First-principles data

formula, space group, system, functional, remark, result
Cs2AgRhF6, Fm-3m, "(110) surface, 12.4 Å film", HSE12, -, computed band gap 3.8 eV
monoclinic FeLiO6Pb2(0 1 0), "C2/c, no. 15", 7.9 Å film, r2SCAN, not the ground state, density of states within about 0.2 eV of the Fermi level 0.101 states/eV per atom; spin polarisation near the Fermi level -31.12 %; largest spin moment on one atom 3.233 μB
monoclinic Pt2S2Se4Ta, "Cm, no. 8", "neutral antisite S on the Se sublattice (S_Se) (site 3 of 4), 27-atom cell, from the pure elements", HSE06+D3(BJ), doubtful: it includes the strain energy of another functional's geometry, defect formation energy -0.1 eV
cubic Cu4HfMg, "F-43m, no. 216", "Co substitutional on Cu (Co_Cu), 1 in 16", PBEsol, -, substitution energy 0.0 eV
Y2Sc2GaN5, R3m, "C substituting for N (next to 3 Ga and 3 Y), 1 in 15", LDA, -, net spin moment of the cell 0.958 μB; largest spin moment on one atom 0.449 μB
triclinic MnNa2O7P2, "P-1, no. 2", -, PBEsol+DMFT, -, largest lasting moment of a d shell in the paramagnet 4.873 μB; largest instantaneous moment of a d shell 4.885 μB
MgHgZn2Te4, Fmm2, -, r2SCAN, -, computed band gap 1.4 eV
double perovskite Ba2InO6Ta, -, -, evGW0@r2SCAN, -, computed widest gap near the Fermi level 6.240 eV; computed gap between filled and empty levels 6.240 eV
monoclinic AsGa2In5Sb6, "Cm, no. 8", "neutral Ga-site vacancy (V_Ga) (next to 4 Sb), 42-atom cell", r2SCAN+D3(BJ), doubtful, net spin moment of the cell 0.912 μB; largest spin moment on one atom 0.130 μB
wurtzite-derived N2SiZn, -, "Fe substitutional on Si (Fe_Si), 25% Fe", r2SCAN, -, computed widest gap near the Fermi level 0.701 eV; computed gap between filled and empty levels 0.000 eV
FrTl2F7, Cmmm, -, LDA, -, computed widest gap near the Fermi level 1.875 eV; computed gap between filled and empty levels 1.875 eV
MgHgS2, Cm, "Au substituting for Mg (site 2 of 2), 1 in 8", r2SCAN, doubtful, computed widest gap near the Fermi level 0.801 eV
CoPdNi, C2/m, -, r2SCAN, -, density of states within about 0.2 eV of the Fermi level 0.787 states/eV per atom; spin polarisation near the Fermi level -67.38 %; largest spin moment on one atom 2.126 μB
ε-Mn4N, -, "In substitutional on Mn (In_Mn) (12-fold site), 1 in 32", r2SCAN, -, lattice constant a 3.983 Å; mean distance from the doped site to its 12 nearest neighbours 2.844 Å; change in volume per atom 0.087 %
Y2RuAgC, P4/mmm, "La substituting for Y, 1 in 12", HSE06, -, density of states within about 0.4 eV of the Fermi level 0.372 states/eV per atom
orthorhombic Co2Rb2RhS4(1 1 0), "Fmmm, no. 69", 9.8 Å film, PBEsol, -, electron affinity 3.5 eV
tetragonal MoP(1 1 0), "I41md, no. 109", 5.6 Å film, PET-MAD-S 1.6 (machine-learned potential), -, surface energy 2.0 J/m2
orthorhombic Fe5Ni7, "Cmmm, no. 65", -, OFR2, -, net moment 1.4 μB/atom
RuNi3Si4, R3, "Sb substituting for Si (next to 6 Ni, 1 Ru and 6 Si), 1 in 16", HSE06, -, density of states within about 0.4 eV of the Fermi level 0.214 states/eV per atom
orthorhombic Co2NiPd6(0 0 1), "Fmmm, no. 69", 11.4 Å film, PBEsol, -, surface energy 2.1 J/m2
rhombohedral Cd3S4Se3Zn4, "R3m, no. 160", "neutral Cd-site vacancy (V_Cd) (site 3 of 3), 42-atom cell", LC-ωPBE, "doubtful: the run may have ended in a false, metastable or unconverged electronic or spin state", computed widest gap near the Fermi level 2.560 eV; computed gap between filled and empty levels 0.000 eV; net spin moment of the cell 0.000 μB; largest spin moment on one atom 0.132 μB
orthorhombic Mo2Ru5W, "Fmm2, no. 42", -, rev-vdW-DF2, -, computed band gap 0.0 eV
Rb2ZnP2Se6, P-1, -, PBEsol, -, lattice constant a 7.347 Å; lattice constant b 7.845 Å; lattice constant c 12.43 Å
tetragonal AlBN2, "P-4m2, no. 115", "neutral Al-site vacancy (V_Al), 32-atom cell, from the pure elements", LDA, doubtful: it includes the strain energy of another functional's geometry, defect formation energy 7.7 eV
hexagonal AlPt5(10-10), "P-62m, no. 189", 4.1 Å film, HSE06, doubtful: it includes the strain energy of another functional's geometry, surface energy 2.1 J/m2
tetragonal BFe2SiY, "I4mm, no. 107", "neutral B-site vacancy (V_B), 25-atom cell", PBEsol+DMFT, -, largest lasting moment of a d shell in the paramagnet 1.595 μB; largest instantaneous moment of a d shell 2.221 μB
cubic PdSSn(0 0 1), "P213, no. 198", 12.2 Å film, r2SCAN, -, mean distance to the nearest neighbour 2.437 Å; distance between the film's outermost nuclei 10.50 Å; shortest distance between two atoms 2.312 Å
trigonal Al6Cu3Ni(11-20), "P3m1, no. 156", 8.2 Å film, PBEsol, -, surface energy 1.3 J/m2
CdZn2Te3, Cm, "boron substitutional on zinc, on 1 of 10 sublattice sites", PBEsol, -, computed widest gap near the Fermi level 0.814 eV; computed gap between filled and empty levels 0.000 eV
tetragonal AgAu2InSb2, "P-4m2, no. 115", "Pb substitutional on Ag (Pb_Ag), 1 in 4", HSE06, doubtful, density of states within about 0.4 eV of the Fermi level 0.303 states/eV per atom
rhombohedral BiCuSr, "R3m, no. 160", -, PET-OMat-S (machine-learned potential), -, lowest optical phonon at the zone centre (negative if imaginary) 45.30 cm⁻¹
tetragonal LaNiSc2, "P4/mmm, no. 123", "Co substitutional on Ni (Co_Ni), 1 in 8", HSE06, -, density of states within about 0.4 eV of the Fermi level 0.837 states/eV per atom